First-principles data

| compound | symmetry | case | method | remark | ionization energy [eV] |
|---|---|---|---|---|---|
| Zn3Be2Se5(11-20) | R3m | t_film = 5.8 Å | PBEsol | - | 5.83 |
| CaBaAs2(11-20) | P-6m2 | t_film = 9.5 Å | TASK | - | 2.19 |
| AlCuSe2(11-20) | R3m | t_film = 11.9 Å | HSEsol | doubtful: this k-mesh is coarse for a metal | 5.54 |
| Ta2VO6 | P42/mnm | (100) surface, 4.8 Å film | r2SCAN | not the ground state | 5.56 |
| Zn3HgSTe3(010) | Amm2 | t_film = 12.7 Å | r2SCAN | - | 5.40 |
| Ca5MnP4 | Cm | (010) surface, 6.1 Å film | r2SCAN+rVV10 | not the ground state | 3.42 |
| In2S2Se(001) | C2/c | t_film = 11.9 Å | LDA | - | 6.37 |
| Cd3S2Te(010) | Imm2 | t_film = 19.3 Å | MGGAC | - | 5.76 |